When a defect pair of Mg on the Zn site and an O vacancy defect in zinc oxide (ZnO) (net spin 1 μB at charge +1 and 0 μB at charge 0) is calculated with HSE06 (remark: one charge is never the lowest (negative U); the pair isn't bound at some charges), the (+/0) donor level above the valence band is 1.49 eV and the (+/0) donor level below the conduction band is 1.05 eV. We ran HSE06 on a defect pair of Hf on the In site and N on the O site in c-indium oxide (in its lowest form at each charge) (remark: the pair may not be bound; its two charges lie on unlike sites or axes; not checked against measurements) and found that its (2+/+) double donor level above the valence band is 1.43 eV, its pressure dependence of the (+2/+1) level above E_V, d(E_T − E_V)/dP is -14 meV/GPa and its ∂(E_CBM − ε(+2/+1))/∂P is 51 meV/GPa. When Au on Mo's site in 2H-MoSe2 (space group P63/mmc) is calculated with DD-RSH-CAM (remark: spin-orbit coupling matters here, and is left out; less sure for a partly filled d or f shell), the (+/0) donor level above the valence band is 0.24 eV, the (+/0) donor level below the conduction band is 1.15 eV, the (0/-) acceptor level above the valence band is 0.59 eV and the (0/-) acceptor level below the conduction band is 0.79 eV. We ran HSE06 on Fe on La's site in hexagonal La2O3 (space group P-3m1) (net spin 7 μB at charge +2 and 6 μB at charge +1) (remark: the host itself traps this carrier about as well) and found that its (2+/+) double donor level above the valence band is 0.63 eV and its (2+/+) double donor level below the conduction band is 4.61 eV. When Zr on the Ga site in gallium phosphide (GaP) (net spin 0 μB at charge +1 and 1 μB at charge 0) is calculated with DD-r2SCAN, the (+/0) donor level above the valence band is 1.32 eV and the (+/0) donor level below the conduction band is 1.03 eV. We ran HISS on an As antisite on the B site in cubic boron arsenide (space group F-43m, #216) (net spin 0 μB at charge +2 and 1 μB at charge +1) (remark: this method missed its lab check) and found that its (2+/+) double donor level above the valence band is 1.14 eV and its (2+/+) double donor level below the conduction band is 1.01 eV. We ran DD-r2SCAN on Pt on Si's site next to interstitial F in diamond cubic Si (space group Fd-3m) (in its lowest form at each charge) and found that its (0/-) acceptor level above the valence band is 0.72 eV, its pressure dependence of the (0/-1) level above E_V, d(E_T − E_V)/dP is -32 meV/GPa and its ∂(E_CBM − ε(0/-1))/∂P is 15 meV/GPa. When Se-site As in free-standing 1T-SnSe2 single layer is calculated with dielectric-dependent range-separated hybrid r2SCAN (remark: the same atoms are lower as another defect; such values missed their lab check), the (+/-) transition level above the valence band is 1.30 eV, the (+/-) transition level below the conduction band is 1.07 eV and the (+1/-1) transition level referenced to vacuum is -5.75 eV. We ran r²SCAN on a defect pair of C on the O site and Ge on the Si site in low quartz (silica) (in its lowest form at each charge) (remark: its two charges lie on unlike sites or axes; not checked against measurements) and found that its (-/2-) double acceptor level above the valence band is 4.87 eV, its pressure dependence of the (-1/-2) level above E_V, d(E_T − E_V)/dP is -14 meV/GPa and its ∂(E_CBM − ε(-1/-2))/∂P is 107 meV/GPa. When Ba on the Ga site in gallium antimonide (GaSb) is calculated with DD-RSH-CAM (remark: an unsure finite-size correction; not converged with the cell's size; spin-orbit coupling matters here, and is left out; a charge may not be stable; this method missed its lab check), the (+/0) donor level above the valence band is 0.19 eV, the (+/0) donor level below the conduction band is 0.82 eV, the (0/-) acceptor level above the valence band is 0.31 eV and the (0/-) acceptor level below the conduction band is 0.70 eV. When an interstitial Co atom in a-SiOₓ (x = 1.75) (mean over cells' lowest sites) is calculated with PBEsol on r2SCAN geometries (remark: not checked against measurements; the glass is a bond-switching model; charge or spin leaves the guest in some cells; inside a band), the (3+/2+) triple donor level above the valence band is -1.03 eV. We ran DD-r2SCAN on a defect pair of Al on the Hf site and W on the Hf site in monoclinic hafnium oxide (space group P21/c, #14) (in its lowest form at each charge) (remark: its two charges lie on unlike sites or axes; not checked against measurements) and found that its (+/0) donor level above the valence band is 3.56 eV, its pressure dependence of the (+1/0) level above E_V, d(E_T − E_V)/dP is 6 meV/GPa and its ∂(E_CBM − ε(+1/0))/∂P is 2 meV/GPa. When a defect pair of Ga on the Zr site and Nb on the Zr site in monoclinic zirconia (space group P21/c, #14) (in its lowest form at each charge) is calculated with r²SCAN (remark: its two charges lie on unlike sites or axes; not checked against measurements), the (0/-) acceptor level above the valence band is 3.50 eV, the pressure dependence of the (0/-1) level above E_V, d(E_T − E_V)/dP is 17 meV/GPa and the ∂(E_CBM − ε(0/-1))/∂P is -17 meV/GPa. We ran HSE06 on Al on Ga's site next to P on N's site in wurtzite GaN (space group P63mc) (net spin 1 μB at charge +1 and 0 μB at charge 0) (remark: the pair isn't bound at some charges) and found that its (+/0) donor level above the valence band is 0.20 eV and its (+/0) donor level below the conduction band is 3.02 eV. We ran HSE06 + a hydrogenic model with r2SCAN's band mass on As on the Te site in BiSbTe3 (space group P2/m, #10) (an ordered alloy, on the 2n site with 1 Sb + 2 Bi neighbours at a mean 3.04 Å) (remark: an unsure finite-size correction; spin-orbit coupling matters here, and is left out; this method missed its lab check) and found that its (0/-) acceptor level above the valence band is 0.00 eV and its (0/-) acceptor level below the conduction band is 0.63 eV. We ran DD-RSH-CAM on Mg on the Ti site in rhombohedral barium titanate (space group R3m, #160) and found that its (0/2-) transition level above the valence band is 1.52 eV and its (0/2-) transition level below the conduction band is 3.67 eV. When Sb on Hf's site in HfSiO4 (space group I41/amd) (net spin 1 μB at charge -2 and 0 μB at charge -3) is calculated with DD-r2SCAN (remark: one charge is never the lowest (negative U)), the (2-/3-) triple acceptor level above the valence band is 7.51 eV and the (2-/3-) triple acceptor level below the conduction band is 1.07 eV. We ran DD-r2SCAN on N on O's site in alpha-Al2O3 (space group R-3c) (net spin 1 μB at charge +4 and 0 μB at charge +3) (remark: it has rearranged away from the named sites; the same atoms are lower as another defect; an unsure charge correction) and found that its (4+/3+) transition level above the valence band is 1.28 eV and its (4+/3+) transition level below the conduction band is 8.87 eV. When Au on Ce's site in ceria (CeO2) (space group Fm-3m) is calculated with HSE06 (remark: spin-orbit coupling matters here, and is left out; less sure for a partly filled d or f shell; r2SCAN misplaces the host's 4f levels; a lower state may be missing; the host's gap may be too narrow), the (-/3-) transition level above the valence band is 3.13 eV and the (-/3-) transition level below the conduction band is 0.50 eV. We ran HISS on Ti on the Al site in aluminum nitride (AlN) (net spin 1 μB at charge 0 and 2 μB at charge -1) (remark: this method missed its lab check) and found that its (0/-) acceptor level above the valence band is 5.31 eV and its (0/-) acceptor level below the conduction band is 1.31 eV. We ran r²SCAN on Nb on the Mg site in magnesium oxide (MgO) (net spin 0 μB at charge +3 and 1 μB at charge +2) (remark: this method missed its lab check) and found that its (3+/2+) triple donor level above the valence band is 1.98 eV and its (3+/2+) triple donor level below the conduction band is 3.71 eV. When a defect pair of a N substitutional and an interstitial O atom in germanium (Ge) (net spin 0 μB at charge +1 and 1 μB at charge 0) is calculated with HSE06, the (+/0) donor level above the valence band is 0.26 eV and the (+/0) donor level below the conduction band is 0.54 eV. We ran HSE06 on a defect pair of a Ga antisite on the Zn site and a Zn antisite on the Ga site in IGZO (InGaZnO4) (space group P2/m, #10) (with its cations ordered, net spin 1 μB at charge +1 and 0 μB at charge 0, in a metastable form at charge +1) and found that its (+/0) donor level above the valence band is 0.16 eV and its (+/0) donor level below the conduction band is 2.86 eV. We ran r²SCAN on Al on C's site in 4H-SiC (space group P63mc) (on the hexagonal site of C, net spin 1 μB at charge 0 and 0 μB at charge -1, in a metastable form at charge -1) (remark: the same atoms are lower as another defect; this method missed its lab check) and found that its (0/-) acceptor level above the valence band is 1.53 eV and its (0/-) acceptor level below the conduction band is 1.08 eV. In experiments on SiC (4H, P63mc), the defect level above the valence band is 0.23 eV (for Al, acceptor) and the defect level above the valence band is 0.24 eV (for Al, acceptor, activation energy, approximate).